Simulation summary

formula	system	functional	remark	result
Si in the Mo Σ17 (530)[001] symmetric tilt GB (bcc)	one solute atom per 0.87 nm²	RPBE	only its sign in r2SCAN was checked against measurements	solute-induced change in the work of separation per solute atom in the Rice-Wang model, solute staying where cleavage leaves it (negative = embrittling) -0.84 eV
Cu substituting for Si at the coincidence interface of tetragonal MoSi2(110) with Ti-terminated TiN(111)	one solute atom per 0.71 nm², matched at 4:9 surface cells, rotated by 0.1°, TiN strained by 0.9% and 0.6%	DFT-PBEsol	the same calculation in r2SCAN missed its lab check; an idealized interface, with no sites tried inside the TiN; the conductor would break within itself first	Rice-Wang change in work of separation per solute atom, solute on the MoSi$_2$ fracture surface (negative if embrittling) -0.53 eV
interstitial H at the metastable form of the coincidence interface of Si-terminated NiSi2(111) with N-terminated TiN(111)	one solute atom per 0.88 nm², matched at 7:12 surface cells, rotated by 10.9°, TiN strained by -2.8% and -2.8%	DFT-PBEsol	the same calculation in r2SCAN missed its lab check; an idealized interface, with no sites tried inside the TiN; the clean interface may be only metastable; the conductor would break within itself first; the fracture surfaces are metastable	Rice-Wang change in work of separation per solute atom, solute on the TiN fracture surface (negative if embrittling) -1.42 eV
H segregant at the O-terminated Cu(111)/SiO$_2$(0001) coincidence interface (SiO$_2$ as α-quartz)	one solute atom per 0.66 nm², matched at 4:1 surface cells, rotated by 0°, SiO2 strained by 2.8% and 2.8%	RPBE	the same calculation in r2SCAN missed its lab check; an idealized interface, with no sites tried inside the SiO2; the conductor would break within itself first; the bare oxygen-rich face may have a lower form	Rice-Wang change in work of separation per solute atom, solute on the Cu fracture surface (negative if embrittling) 0.07 eV
Co substituting for Al at the Σ5 (310)[001] symmetric tilt grain boundary in θ-CuAl2	one solute atom per 0.91 nm²	DFT-PBEsol	not checked against measurements; a lower, rearranged form isn't counted	solute-induced change in the work of separation per solute atom in the Rice-Wang model, solute staying where cleavage leaves it (negative = embrittling) 0.73 eV
P at the coincidence interface of Rh(111) with N-terminated wurtzite AlN(000-1)	one solute atom per 0.75 nm², matched at 4:3 surface cells, rotated by 30°, AlN strained by -0.1% and -0.1%	DFT (r2SCAN)	this method missed its lab check; an idealized interface, with no sites tried inside the AlN	Rice-Wang change in work of separation per solute atom, solute on the Rh fracture surface (negative if embrittling) -0.22 eV; solute-induced change in work of separation, with the solute on the Rh side after fracture -0.05 J m-2
P substituting for Co at the coincidence interface of Si-terminated CoSi2(111) with two sheets of graphene	one solute atom per 1.10 nm², matched at 3:7 surface cells, rotated by 10.9°, graphene strained by 0.1% and 0.1%	RPBE+D4	the same calculation in r2SCAN missed its lab check; an idealized interface, with no sites tried inside the graphene	Rice-Wang change in work of separation per solute atom, solute on the CoSi$_2$ fracture surface (negative if embrittling) 0.09 eV
Cl substituting for Ni at the Σ3 (112)[1-10] symmetric tilt grain boundary in NiAl with the CsCl structure	one solute atom per 0.80 nm²	DFT-PBEsol	not checked against measurements	solute-induced change in the work of separation per solute atom in the Rice-Wang model, lowest-energy site on either fracture surface (negative = embrittling) -4.78 eV
interstitial H at the Σ11 (113)[1-10] symmetric tilt grain boundary in L12 Al3Sc	one solute atom per 1.11 nm²	DFT (r2SCAN)	not checked against measurements	solute-induced change in the work of separation per solute atom in the Rice-Wang model, lowest-energy site on either fracture surface (negative = embrittling) -0.39 eV; change in ideal work of separation per area, solute in its most stable free-surface site on either side -0.06 J m-2; free surface segregation energy E$_{seg}$ (bulk Al$_3$Sc interstitial reference, solute in its lowest-energy site on either fracture surface, exothermic negative) -1.20 eV
Al-for-Si substitution at the Ru(0001)/Si-terminated CoSi$_2$(111) CSL interface	one solute atom per 0.86 nm², matched at 7:13 surface cells, rotated by 5.2°, Ru strained by 2% and 2%	DFT (r2SCAN)	this method missed its lab check; an idealized interface, with no sites tried inside the Ru; the conductor would break within itself first	Rice-Wang change in work of separation per solute atom, solute on the Ru fracture surface (negative if embrittling) 1.77 eV; solute-induced change in work of separation, with the solute on the Ru side after fracture 0.33 J m-2
Ti at the coincidence interface of Mo(110) with β-Si3N4(0001)	one solute atom per 1.05 nm², matched at 15:2 surface cells, rotated by 19.5°, Si3N4 strained by 3.6% and 1.5%	RPBE	the same calculation in r2SCAN missed its lab check; an idealized interface, with no sites tried inside the Si3N4; includes a transfer of charge that parted faces wouldn't have	Rice-Wang change in work of separation per solute atom, solute on the Si$_3$N$_4$ fracture surface (negative if embrittling) 0.06 eV
N at the metal/ceramic-type coincidence boundary joining Ir(111) to the Si-terminated (111) face of 3C-SiC	one solute atom per 0.77 nm², matched at 4:3 surface cells, rotated by 30°, SiC strained by 1.9% and 1.9%	DFT (r2SCAN)	this method missed its lab check; an idealized interface, with no sites tried inside the SiC; the conductor would break within itself first	Rice-Wang change in work of separation per solute atom, solute on the Ir fracture surface (negative if embrittling) -1.37 eV; solute-induced change in work of separation, with the solute on the Ir side after fracture -0.29 J m-2
C11b WSi$_2$ (112)[1-10] symmetric tilt grain boundary containing interstitial O	one solute atom per 0.82 nm²	DFT-PBEsol	not checked against measurements	solute-induced change in the work of separation per solute atom in the Rice-Wang model, lowest-energy site on either fracture surface (negative = embrittling) -2.86 eV
Co at the Σ5 (001) twist grain boundary in fcc Rh	one solute atom per 0.72 nm²	DFT-PBEsol	only its sign in r2SCAN was checked against measurements	solute-induced change in the work of separation per solute atom in the Rice-Wang model, lowest-energy site on either fracture surface (negative = embrittling) 0.12 eV
Ru(0001)/β-Si$_3$N$_4$(0001) CSL heterointerface containing Ti	one solute atom per 1.58 nm², matched at 25:3 surface cells, rotated by 30°, Si3N4 strained by 2.6% and 2.6%	DFT (r2SCAN)	this method missed its lab check; an idealized interface, with no sites tried inside the Si3N4; includes a transfer of charge that parted faces wouldn't have	Rice-Wang change in work of separation per solute atom, solute on the Si$_3$N$_4$ fracture surface (negative if embrittling) 1.10 eV; segregation-induced change in W$_{sep}$ per unit area (solute staying on the Si$_3$N$_4$ fracture surface) 0.11 J m-2
fcc Cu Σ13 (510)[001] symmetric tilt grain boundary containing Ru	one solute atom per 0.98 nm²	RPBE	only its sign in r2SCAN was checked against measurements	solute-induced change in the work of separation per solute atom in the Rice-Wang model, lowest-energy site on either fracture surface (negative = embrittling) -0.01 eV
interstitial H at the metastable form of the coincidence interface of NiAl(110) with N-terminated wurtzite AlN(000-1)	one solute atom per 0.93 nm², matched at 8:11 surface cells, rotated by 12.4°, AlN strained by 3.7% and -2.7%	RPBE	the same calculation in r2SCAN missed its lab check; an idealized interface, with no sites tried inside the AlN; the clean interface may be only metastable; the conductor would break within itself first; the fracture surfaces are metastable; includes a transfer of charge that parted faces wouldn't have	Rice-Wang change in work of separation per solute atom, solute on the AlN fracture surface (negative if embrittling) -2.44 eV
N at the coincidence interface of Mo(110) with N-terminated WC-type TaN(0001)	one solute atom per 1.05 nm², matched at 15:14 surface cells, rotated by 0.4°, TaN strained by 1.4% and -0.7%	DFT-PBEsol	the same calculation in r2SCAN missed its lab check; an idealized interface, with no sites tried inside the TaN; the fracture surfaces are metastable	Rice-Wang change in work of separation per solute atom, solute on the Mo fracture surface (negative if embrittling) -0.45 eV
(10-12) twin boundary in WC-type TaN with interstitial O	one solute atom per 0.69 nm²	DFT (r2SCAN)	not checked against measurements	solute-induced change in the work of separation per solute atom in the Rice-Wang model, solute staying where cleavage leaves it (negative = embrittling) -2.05 eV; change in ideal work of separation per area, solute remaining where cleavage leaves it -0.48 J m-2; interstitial-solute surface segregation energy, bulk TaN reference, as-cleaved solute position (negative for favorable segregation) -5.36 eV
B atom in an interstitial site at the Σ5 (310) symmetric tilt grain boundary with tilt axis [001] in fluorite CoSi$_2$	one solute atom per 0.89 nm²	DFT-PBEsol	not checked against measurements; the fracture surfaces are metastable	solute-induced change in the work of separation per solute atom in the Rice-Wang model, solute staying where cleavage leaves it (negative = embrittling) 0.00 eV
substitutional Cl on W sites at the WSi$_2$(110)/TiN(111) interface (tetragonal WSi$_2$, Ti-terminated TiN)	one solute atom per 0.71 nm², matched at 4:9 surface cells, rotated by 0.2°, TiN strained by 1.2% and 0.4%	DFT-PBEsol	the same calculation in r2SCAN missed its lab check; an idealized interface, with no sites tried inside the TiN; the conductor would break within itself first	Rice-Wang change in work of separation per solute atom, solute on the TiN fracture surface (negative if embrittling) -4.99 eV
O at the metal/ceramic-type coincidence boundary joining Rh(111) to the Si-terminated (111) face of 3C-SiC	one solute atom per 0.75 nm², matched at 4:3 surface cells, rotated by 30°, SiC strained by 0.7% and 0.7%	RPBE	the same calculation in r2SCAN missed its lab check; an idealized interface, with no sites tried inside the SiC; the conductor would break within itself first	Rice-Wang change in work of separation per solute atom, solute on the Rh fracture surface (negative if embrittling) -1.41 eV
Cl segregant at the N-terminated Rh(111)/TiN(111) coincidence interface	one solute atom per 1.00 nm², matched at 16:13 surface cells, rotated by 13.9°, TiN strained by -0.4% and -0.4%	RPBE	the same calculation in r2SCAN missed its lab check; an idealized interface, with no sites tried inside the TiN	Rice-Wang change in work of separation per solute atom, solute on the Rh fracture surface (negative if embrittling) -3.31 eV
interfacial Mn in the Ru(0001)/N-TiN(111) coincidence interface (N-terminated TiN)	one solute atom per 1.01 nm², matched at 16:13 surface cells, rotated by 13.9°, TiN strained by 0.3% and 0.3%	DFT-PBEsol	the same calculation in r2SCAN missed its lab check; an idealized interface, with no sites tried inside the TiN	Rice-Wang change in work of separation per solute atom, solute on the TiN fracture surface (negative if embrittling) -0.47 eV
S at the coincidence-site interface formed by Cu(111) and 3C-SiC(-1-1-1) with C termination	one solute atom per 0.72 nm², matched at 13:9 surface cells, rotated by 13.9°, SiC strained by -1.4% and -1.4%	DFT (r2SCAN)	this method missed its lab check; an idealized interface, with no sites tried inside the SiC	Rice-Wang change in work of separation per solute atom, solute on the Cu fracture surface (negative if embrittling) -1.17 eV; solute-induced change in work of separation, with the solute on the Cu side after fracture -0.26 J m-2
interstitial B at the (112)[1-10] symmetric tilt grain boundary in C11b MoSi2	one solute atom per 0.82 nm²	DFT-PBEsol	not checked against measurements	solute-induced change in the work of separation per solute atom in the Rice-Wang model, lowest-energy site on either fracture surface (negative = embrittling) -0.54 eV
Sn at the coincidence-site interface formed by Cu(111) and wurtzite-type AlN(0001) with Al termination	one solute atom per 0.72 nm², matched at 13:9 surface cells, rotated by 13.9°, AlN strained by -2.2% and -2.2%	DFT (r2SCAN)	this method missed its lab check; an idealized interface, with no sites tried inside the AlN; the conductor would break within itself first; includes a transfer of charge that parted faces wouldn't have	Rice-Wang change in work of separation per solute atom, solute on the AlN fracture surface (negative if embrittling) -1.01 eV; segregation-induced change in W$_{sep}$ per unit area (solute staying on the AlN fracture surface) -0.22 J m-2
B atom in an interstitial site at the Σ5 (210) symmetric tilt grain boundary with tilt axis [001] in fluorite NiSi$_2$	one solute atom per 1.30 nm²	RPBE	not checked against measurements; the fracture surfaces are metastable; the cut leaves faces that lie above the crystal's plain ones	solute-induced change in the work of separation per solute atom in the Rice-Wang model, solute staying where cleavage leaves it (negative = embrittling) 0.27 eV
Ru at the coincidence interface of Mo(110) with O-terminated α-quartz SiO2(0001)	one solute atom per 1.19 nm², matched at 17:6 surface cells, rotated by 4.7°, SiO2 strained by -0.9% and -4.3%	RPBE	the same calculation in r2SCAN missed its lab check; an idealized interface, with no sites tried inside the SiO2; the partner has distorted; the conductor would break within itself first; the fracture surfaces are metastable; the bare oxygen-rich face may have a lower form	Rice-Wang change in work of separation per solute atom, solute on the Mo fracture surface (negative if embrittling) -1.37 eV
C on the Si site at the (101) twin boundary in C54 TiSi$_2$	one solute atom per 0.80 nm², with a the shortest axis and c the longest	DFT-PBEsol	not checked against measurements	solute-induced change in the work of separation per solute atom in the Rice-Wang model, lowest-energy site on either fracture surface (negative = embrittling) -1.01 eV
interstitial B at the coincidence interface of Al-terminated θ-CuAl2(001) with TiN(001)	one solute atom per 0.72 nm², matched at 1:4 surface cells, rotated by 0°, TiN strained by 0.3% and 0.3%	DFT-PBEsol	the same calculation in r2SCAN missed its lab check; an idealized interface, with no sites tried inside the TiN	Rice-Wang change in work of separation per solute atom, solute on the TiN fracture surface (negative if embrittling) 0.94 eV
interfacial H in the Cu(111)/two-layer graphene coincidence supercell	one solute atom per 0.66 nm², matched at 12:13 surface cells, rotated by 16.1°, graphene strained by -1.5% and -1.5%	r2SCAN+rVV10	the same calculation in r2SCAN missed its lab check; an idealized interface, with no sites tried inside the graphene	Rice-Wang change in work of separation per solute atom, solute on the Cu fracture surface (negative if embrittling) -0.09 eV; solute-induced change in work of separation, with the solute on the Cu side after fracture -0.02 J m-2